Calculated properties

| compound | symmetry | system | method | remark | surface energy [J/m2] |
|---|---|---|---|---|---|
| Cd5S2Te3(100) | Imm2 | 8.8 Å slab | GAM | doubtful: it includes the strain energy of another functional's geometry | 0.20 |
| ScSeS | P-1 | (110) surface, 11.5 Å film | r2SCAN | - | 0.65 |
| ZrAsS(100) | Immm | 7.2 Å slab | r2SCAN | - | 1.30 |
| TiCoNiZn(110) | F-43m | 10.2 Å slab | HISS | doubtful: it includes the strain energy of another functional's geometry | 2.10 |
| Ag5Cu(11-20) | P-3m1 | 8.5 Å slab | PBEsol | - | 1.18 |
| MgZrRuRh(110) | F-43m | 8.9 Å slab | r2SCAN | - | 2.01 |
| RuCo2Ni(11-20) | R3m | 5.1 Å slab | HSE06 | doubtful: it includes the strain energy of another functional's geometry | 2.09 |
| Sc3NiGa3Ge2(10-10) | P-62m | 17.2 Å slab | HSE06 | doubtful: it includes the strain energy of another functional's geometry | 1.00 |
| Hf3NbC2Si2(11-20) | P3m1 | 6.4 Å slab | optB88-vdW | doubtful: it includes the strain energy of another functional's geometry | 2.47 |
| WMn2Al | Fm-3m | (110) surface, 4.1 Å film | SevenNet-0 (machine-learned potential) | - | 2.50 |
| TaW3Mo8(001) | Immm | 14.2 Å slab | r2SCAN | - | 3.60 |
| Ti3WCo2 | P4/mmm | (101) surface, 11.5 Å film | vdW-DF3-opt1 | doubtful: it includes the strain energy of another functional's geometry | 2.89 |
| MgOsO4(010) | Cmmm | 16.2 Å slab | HSE12+SOC | doubtful: it includes the strain energy of another functional's geometry | 0.73 |
| Ti5In2Bi | I4/mmm | (100) surface, 10.4 Å film | PBEsol | - | 1.44 |
| Sc2SnN | R-3m | (11-20) surface, 6.5 Å film | r2SCAN | - | 1.51 |
| Mg2SSe(110) | I-42d | 10.2 Å slab | PBEsol+D3(BJ) | - | 0.79 |
| Nb4AlB | P4/mcc | (101) surface, 7.7 Å film | MACE-MPA-0 (machine-learned potential) | - | 2.21 |
| TaVB4(11-20) | P6/mmm | 6.1 Å slab | optB88-vdW | doubtful: it includes the strain energy of another functional's geometry | 2.91 |
| In3GaAl2N6(100) | C2 | 9.9 Å slab | rev-vdW-DF2 | doubtful: it includes the strain energy of another functional's geometry | 1.94 |
| ScTa2Ru | Immm | (010) surface, 6.7 Å film | r2SCAN+SOC | doubtful: it includes the strain energy of another functional's geometry | 2.31 |
| Ti5Sb(010) | Cmmm | 13.0 Å slab | PET-MAD-S 1.6 (machine-learned potential) | - | 2.26 |
| Nb2WTiO8(100) | Cmmm | 3.4 Å slab | PET-OMAD-S (machine-learned potential) | - | 1.24 |
| Y2CS | P63/mmc | (11-20) surface, 5.5 Å film | PBEsol | - | 1.76 |
| Ca2Ni3O8(110) | C2/m | 10.0 Å slab | HSEsol | doubtful: it includes the strain energy of another functional's geometry | 1.27 |
| CuSn2(100) | Pnma | 10.7 Å slab | SG4 | doubtful: it includes the strain energy of another functional's geometry | 0.77 |
| Pb5SnTe6(010) | C2/m | 6.8 Å slab | PBEsol | - | 0.49 |
| BaAu2SnS4(010) | I222 | 7.7 Å slab | r2SCAN | - | 0.14 |
| MgHg2Te3 | Imm2 | (010) surface, 20.6 Å film | HSE06 | - | 0.13 |
| Y2Sc2AlN5 | C2/m | (100) surface, 18.8 Å film | PBEsol | - | 2.93 |
| VWAsP(010) | Pmn2_1 | 17.1 Å slab | r2SCAN+D3(BJ)-ATM | - | 2.40 |
| Rh8Cu(110) | I4/mmm | 11.3 Å slab | r2SCAN | - | 2.52 |
| HfCrSi(010) | Pnma | 3.4 Å slab | r2SCAN | - | 2.45 |